DFT results

[r²SCAN+rVV10] a-SiO2 with a surface OH coverage of 4.1 per nm², reaction MoF6 → MoF5* + F* at a full inhibitor layer of ethanol (bound by EtOH + OH* → C2H5O* + H2O; 3.4 per nm²), less one molecule per cell,, 1.45 nm² periodic slab model (remark: one patch of a glass that a learned potential made; the slab has a lower form): Bader net atomic charge of the reacting Si at the saddle point = 3.36 e, Bader net atomic charge of the reacting O at the saddle point = -1.14 e, Bader net atomic charge of the reacting Mo at the saddle point = 3.15 e, Bader net atomic charge of the reacting F at the saddle point = -0.83 e
[r²SCAN+rVV10] MeCHO adsorbed on β-Si3N4(0001) with 6.0 NH2 and 6.0 NH per nm², coverage 0.67 × 10¹⁴ cm⁻², molecular state (remark: not checked against measurements; at best metastable, as a reacted form is lower in r2SCAN+rVV10): binding energy to the surface (negative if bound) = -0.43 eV
[HSE06//r²SCAN+rVV10] 4H-SiC(0001), with one H on each top Si atom, after adsorbing 2.0 O per nm², 0.98 nm² cell (remark: a rebuilt layer, which a real surface needn't reach; on the hexagonally stacked one of this polytype's two terraces; r2SCAN+rVV10 missed its lab check on level shifts): change in the vacuum level from the unmodified surface, with potentials aligned deep in the slab = -0.26 eV
[PBE0-D3(BJ)//ωB97X-D3(BJ)] gaseous IrCp(CO)(PMe3), name: carbonyl(cyclopentadienyl)(trimethylphosphine)iridium (remark: not checked against measurements; the ion is at best metastable): vertical photodetachment energy of the anion = 0.77 eV
[PBEsol on r²SCAN+rVV10 geometries] Pbcn ZrO2 (111) slab in vacuum (5 cation layers), Miller indices referred to a 5.0 × 5.6 × 5.2 Å cell, 1 HF adsorbed per 48 Å² surface cell on each side (remark: not checked against measurements; the Pbcn crystal isn't quite a minimum; it may have no barrier to the lower form; sensitive to the arrangement of H; only metastable): absolute electrostatic potential energy difference between the vacuum regions on either side of the slab = 0.00 eV
[transition-state theory with Eckart tunneling on PBE0-D3(BJ)//ωB97X-D3(BJ)] gas-phase reaction MoCl5 + SiH(OSiH3)3 → MoHCl4 + SiCl(OSiH3)3, second reactant: a molecular model of a hydride; surface modeled: silica (remark: not checked against measurements): log10 of the high-pressure-limit rate constant (cm³ molecule⁻¹ s⁻¹) at 100 °C = -20.1, log10 of the high-pressure-limit rate constant (cm³ molecule⁻¹ s⁻¹) at 200 °C = -19.3, log10 of the high-pressure-limit rate constant (cm³ molecule⁻¹ s⁻¹) at 300 °C = -18.7, log10 of the high-pressure-limit rate constant (cm³ molecule⁻¹ s⁻¹) at 400 °C = -18.3
[HISS] regular Hf–O bond near the interface between amorphous SiO2 and amorphous HfO2 on top of it, 2.1 Å into the amorphous HfO2 from interface 1, total charge 0, reaction: among the atoms of Hf-O + H2O, a step that breaks Hf-O, Hf-O, Hf-O and O-H and forms Hf-O, Hf-O, Hf-O, Hf-O, Hf-O and O-H (remark: one path at one site in one model; not checked against measurements): reaction energy = 1.54 eV
[r²SCAN+rVV10] free-standing wurtzite (P6_3mc) AlN(0001) slab with 3 cation layers, 2×2 cell, with 1 × (N³⁻ added on the positive face and N³⁻ taken off on the negative face) per 33 Å² cell (remark: not checked against measurements): ECoN in cation layer 1 (numbered from the positive face of the polarization) = 3.7, ECoN in cation layer 2 (numbered from the positive face of the polarization) = 3.9, ECoN in cation layer 3 (numbered from the positive face of the polarization) = 3.1
[PBE0-D3(BJ)//ωB97X-D3(BJ)] gas-phase dissociative ionization e⁻ + SeH(tBu) → SeH + tBu⁺ + 2 e⁻ (remark: not checked against measurements): thermodynamic energy threshold E_thr at 0 K = 9.16 eV
[RPBE//rev-vdW-DF2] reaction Co(tmeda)Cl2* + SiI3* → Co(tmeda)Cl* + SiClI3* on Co/Si-terminated CoSi(100), tmeda: tetramethylethylenediamine (remark: close to its periodic image, so may depend on the cell's size; the barrier may be too low, as DFT didn't follow the whole path; the barrier may be far too high, as the path may not begin at the reactant's lowest pose): barrier height from the separately adsorbed reactants = 1.45 eV
[r²SCAN+rVV10] atomic N adsorbed on bare wurtzite ZnO(10-10), θ = 0.75 nm⁻² (remark: a bond of the surface opens): shortest N-Zn bond length between adsorbate and surface = 1.94 Å, shortest N-O bond length between adsorbate and surface = 1.33 Å
[transition-state theory on r²SCAN+rVV10] 2×1-reconstructed Si(100) surface with each dimer atom capped by a single hydrogen atom, reaction Si-H* + SiHCl3 → Si-Cl* + SiH2Cl2 (ligand's swap with surface hydrogen), computational cell spanning 1.18 nm^2 (remark: not checked against measurements): log10(r/s⁻¹) per free site from the gas at 1 Torr and 100 °C = -16.6, log10(r/s⁻¹) per free site from the gas at 1 Torr and 200 °C = -12.8, log10(r/s⁻¹) per free site from the gas at 1 Torr and 300 °C = -10.3, log10(r/s⁻¹) per free site from the gas at 1 Torr and 400 °C = -8.5, decadic logarithm of the unimolecular rate constant (s⁻¹) for reaction of the adsorbed complex at 100 °C = -8.8, decadic logarithm of the unimolecular rate constant (s⁻¹) for reaction of the adsorbed complex at 200 °C = -4.2
[r²SCAN ΔSCF] rutile GeO2 (space group P42/mnm), vacancy of Ge next to interstitial H, charge -3, atom: O with 2 Ge at 1.76 Å, 2.0 Å from the defect (remark: such values missed their lab check): change in oxygen 1s binding energy from its perfect-crystal value = -2.59 eV, O 1s BE shift due to initial-state effects, relative to the perfect lattice = -2.79 eV, screening contribution to the O 1s binding-energy shift with respect to the pristine crystal = 0.20 eV
[RPBE//rev-vdW-DF2] Mo(CH2CHCH2)4* fragmentation step giving Mo(CH2CHCH2)3* + CH2CHCH2* on an Mo(110) slab: barrier height from the adsorbed reactant to the transition state = 0.44 eV, transition-state energy relative to the gas-phase reactant = 0.17 eV
[LAK on r²SCAN geometries] amorphous In-Ga-Zn oxide (In:Ga:Zn = 3:1:2), O atom (bonded to 1 In and 3 Zn; 2.54 Å from the defect) at interstitial H (charge -1; as H on metal; nearest metals Zn at 1.6 Å, In at 2.1 Å, Zn at 2.6 Å, Zn at 2.7 Å and Zn at 3.1 Å) (remark: such values missed their lab check; a learned potential made the glass; usually not the lowest form at this charge): C_Q(¹⁷O) = -1.48 MHz
[r²SCAN-D4//ωB97X-D3(BJ)] dissociation of AsOF2 into AsOF and F in the gas phase (remark: not checked against measurements): bond cleavage energy at 0 K = 2.68 eV
[r²SCAN] amorphous Ga-Zn oxide (Ga:Zn = 5:1), H atom (neighbours Ga at 1.59 Å (which has 4 O); nearest O at 2.53 and 2.57 Å) at an O vacancy holding one H (charge 0; as H on metal; the missing O was bonded to 3 Ga; nearest metals Ga at 1.6 Å, Ga at 1.7 Å, Ga at 1.9 Å, Zn at 3.2 Å and Ga at 3.3 Å) (remark: a learned potential made the glass; this form is never the stable one in HSE06): s-projected atomic spin population (PAW sphere) = 0.004 electrons
[BEEF-vdW on rescaled rev-vdW-DF2 geometries] one As atom replacing one Sc atom 4.8 Å under the Sc-terminated (010) face of ScSi, axes c < a < b (remark: the same calculation in rev-vdW-DF2 missed its lab check on pure metals): ΔE_sub (As from AsH3(g) − 3/2 H2(g), Sc to Sc(s)) = 2.26 eV
[r²SCAN+rVV10 on rescaled r²SCAN geometries] W (space group Im-3m), F trapped at a vacancy, vacancies in equilibrium, under 1 bar each of HF and H2, if no compound forms (remark: not checked against measurements): log₁₀ c_eq (dissolved F atoms per host atom, T = 100 °C) = -70.9, log₁₀ c_eq (dissolved F atoms per host atom, T = 400 °C) = -40.7, log₁₀ c_eq (dissolved F atoms per host atom, T = 800 °C) = -26.6
[LAK on r²SCAN geometries] amorphous In-Ga-Zn-O (In:Ga:Zn = 1:3:2), O atom (bonded to 1 In, 1 Ga and 1 Zn; 3.92 Å from the defect) at interstitial H (charge -1; as H on metal; nearest metals Zn at 1.8 Å, In at 1.8 Å, Ga at 2.6 Å, Zn at 2.9 Å and Zn at 3.0 Å) (remark: such values missed their lab check; a learned potential made the glass; usually not the lowest form at this charge; the sign means little, as η is near 1): C_Q(¹⁷O) = -3.99 MHz
[harmonic transition-state theory on optB88-vdW//rev-vdW-DF2] the reaction Ru(dmbd)(CO)3* → Ru(CO)3* + dmbd* on Ru(0001) precovered with 1.3 dmbd per nm², 1.59 nm² cell, dmbd: 2,3-dimethylbutadiene (remark: the same calculation in rev-vdW-DF2 missed its lab check on clean surfaces' barriers; a lower path may have been missed; only an estimate, as no saddle converged; may be too fast, as any rise to the separated fragments isn't counted): log10 of the unblocked reaction probability per gas-surface encounter at 300 °C (no blocking by the layer) = 0.0
[PBE0-D3(BJ)/SMD//B3LYP-D4] aqueous cleavage of the Si-H bond of Si(SiH3)3-H (a cluster model of silicon) by F⁻ with NH4⁺, 1 M pre-complexed etchant, +3 explicit H2O, associative route (remark: this method missed its lab check; the change with temperature is unreliable): log10 of the per-bond transition state theory rate in s⁻¹ at 80 °C with 1 M preformed etchant complex = -2.8
[harmonic transition-state theory on r²SCAN+rVV10//rev-vdW-DF2] the reaction CH3CO* → CH2CO* + H* on Ir(211) (remark: the same calculation in rev-vdW-DF2 missed its lab check on barriers): decadic logarithm of the forward rate coefficient in s⁻¹ at 200 °C = 4.3, decadic logarithm of the forward rate coefficient in s⁻¹ at 300 °C = 5.7, decadic logarithm of the forward rate coefficient in s⁻¹ at 400 °C = 6.8, log10 k_b (s⁻¹ per site, unit coverages) at 300 °C = 4.4
[LDA on r²SCAN geometries] ZnS (space group P63mc), slip by 1/3[-1-123] on (11-22), interplanar spacing 1.22 Å at the slip plane (remark: not checked against measurements): unstable stacking fault energy γ_usf with relaxation only normal to the slip plane = 1459 mJ/m²
[PBE0-D3(BJ)] gaseous SiCl3(NCO): dipole moment = 0.47 D, energy of the highest occupied molecular orbital = -9.37 eV, calculated HOMO-LUMO energy gap = 8.73 eV, ZPE correction to the electronic energy = 52.1 kJ mol⁻¹, S°_298 = 392 J/(mol K), strongest infrared absorption peak, harmonic wavenumber = 2417 1/cm
[ωB97M-V/SMD//B3LYP-D4] breaking of the Si-N bond by OH⁻(aq) in SiN_x modeled as the cluster Si(OH)3-NH2, explicit solvation by 4 further H2O, 1 mol dm⁻³ etchant, by an associative mechanism (remark: this method missed its lab check; the change with temperature is unreliable; ωB97M-V's Si-N barriers are far below those from measured etch rates): effective activation Gibbs energy at 80 °C (maximum rise above the lowest preceding minimum, reactants included) = 51.3 kJ mol⁻¹, log10(k_Eyring/s⁻¹) per bond at 80 °C with 1 mol/L etchant = 5.3
[scalar-relativistic LDA] free pair of neutral lithium and magnesium atoms, energies in the center-of-mass system, collision at zero impact parameter, lowest state found (remark: not checked against measurements): minimum internuclear distance at a collision energy of 1 eV = 2.009 Å, minimum internuclear distance at a collision energy of 3 eV = 1.622 Å, minimum internuclear distance at a collision energy of 10 eV = 1.138 Å, minimum internuclear distance at a collision energy of 30 eV = 0.821 Å, minimum internuclear distance at a collision energy of 100 eV = 0.566 Å, minimum internuclear distance at a collision energy of 300 eV = 0.3541 Å
[r²SCAN-D4//ωB97X-D3(BJ)] gas-phase abstraction Ir(MeCp)(chd) + OH → Ir(cyclo[C(CH2)CHCHCHCH])(chd) + H2O, chd: 1,3-cyclohexadiene (remark: the same calculation in ωB97M-V missed its lab check on activation energies): enthalpy of activation at 298 K (doublet pathway, from separated reactants) = -38.1 kJ mol⁻¹
[HSE06+rVV10 on r²SCAN+rVV10 geometries] lone Ag atom on a substrate-free pristine 1T-TiS2 single layer (remark: the same calculation in r2SCAN+rVV10 missed its lab check): E_bind at the most favourable binding site, free-atom reference, positive when bound = 1.88 eV, transition-state energy for penetration relative to the free atom = 0.98 eV
[PBE0-D3(BJ)//ωB97X-D3(BJ)] the gas-phase dissociation SiMe(OEt)3 → SiMe(OEt)2 + OEt (remark: not checked against measurements; a structure keeps a stray imaginary mode): bond cleavage energy at 0 K = 4.91 eV
[PBEsol on r²SCAN+rVV10 geometries] free-standing (01-12)-cut membrane of corundum-structured Ga2O3 (R-3c) comprising 8 cationic layers, pristine surface, indexed using lattice parameters 5.0, 5.0 and 13.4 Å (remark: not checked against measurements): E_surf (mean of both faces) = 1.39 J/m2, energy relative to the bulk β (C2/m) phase = 313.5 meV per cation, energy of the crystal that it was cut from relative to the bulk β (C2/m) phase = 24.7 meV per cation, absolute electrostatic potential energy difference between the vacuum regions on either side of the slab = 0.00 eV
[ωB97M-V//ωB97X-D3(BJ)] gas-phase dissociative ionization e⁻ + ZrCpMe → ZrMe + Cp⁺ + 2 e⁻ (remark: not checked against measurements; a ground state's spin is unsure): thermodynamic energy threshold E_thr at 0 K = 12.81 eV